Simulation summary

formula, case, method, remark, forward activation barrier from the adsorbed reactant [eV], reverse E_a relative to isolated adsorbed products [eV], "apparent activation barrier, referenced to the gas-phase reactant [eV]"
dissociation of adsorbed H2 into 2 H adatoms on Mo(110) with (CH3)3CN preadsorbed at 1.7 nm⁻², cell cross-section 1.75 nm^2, r²SCAN+rVV10//rev-vdW-DF2, the same calculation in rev-vdW-DF2 missed its lab check on clean surfaces' barriers, 0.05, 1.32, -0.43